Calculated properties

Within r2SCAN with independent particles and HSE06's gap, Ca3Ru2O9 (P-1, #2) is found to have a spread of the onset of absorption between polarisations of 0.08 eV, an electronic permittivity by independent particles of 5.60, a limiting solar efficiency of a film 30 nm thick of 9.5 % and an absorption coefficient at 589 nm of 9.61 per μm.

Ti2SnO6 (P-31m) (gap: HSE06, wavelength: 193, thickness: 500) was studied in r2SCAN with independent particles and HSE06's gap, where its spread of the onset of absorption between polarisations equals 0.02 eV, its absorption coefficient at 193 nm equals 73.52 per μm, its limiting solar efficiency of a film 500 nm thick equals 0.0 %, its electronic permittivity by independent particles equals 5.12 and its Abbe number equals 20.7.

ordered Sr0.5Ca0.5CdO2 (Cmmm, #65) was studied in r2SCAN with independent particles and HSE06's gap, where its spread of the onset of absorption between polarisations equals 0.14 eV, its electronic permittivity by independent particles equals 4.45, its limiting solar efficiency of a film 500 nm thick equals 12.3 % and its absorption coefficient at 589 nm equals 0.23 per μm.

wurtzstannite copper zinc silicon selenide was studied in r2SCAN+rVV10 with independent particles and HSE06's gap, where its spread of the onset of absorption between polarisations equals 0.25 eV, its electronic permittivity by independent particles equals 7.32, its limiting solar efficiency of a film 500 nm thick equals 23.0 % and its absorption coefficient at 589 nm equals 2.61 per μm.

TmMn2O5 (Pbam) (gap: HSE06, wavelength: 365, thickness: 500) was studied in r2SCAN with independent particles and HSE06's gap, where its spread of the onset of absorption between polarisations equals 0.14 eV, its absorption coefficient at 365 nm equals 4.73 per μm, its limiting solar efficiency of a film 500 nm thick equals 4.0 %, its electronic permittivity by independent particles equals 5.23 and its Abbe number equals 14.8.

Within r2SCAN+U with independent particles and HSE06's gap, K2Fe4O7 (P-31m, #162) (gap: HSE06, wavelength: 248, thickness: 500) is found to have a spread of the onset of absorption between polarisations of 0.05 eV, an absorption coefficient at 248 nm of 42.57 per μm, a limiting solar efficiency of a film 500 nm thick of 0.3 %, an electronic permittivity by independent particles of 4.29 and a Abbe number of 15.9.

Within r2SCAN with independent particles and HSEsol's gap, GeTe3 (P21/c, #14) (gap: own, wavelength: 589, thickness: 500) is found to have a spread of the onset of absorption between polarisations of 0.22 eV, an absorption coefficient at 589 nm of 40.56 per μm, a limiting solar efficiency of a film 500 nm thick of 18.5 % and an electronic permittivity by independent particles of 14.37.

Within r2SCAN+U with independent particles and r2SCAN+U's gap, SrV2O5 (Pmmn) is found to have a spread of the onset of absorption between polarisations of 0.46 eV, an electronic permittivity by independent particles of 4.54, an absorption coefficient at 589 nm of 1.58 per μm and a limiting solar efficiency of a film 50 nm thick of 6.9 %.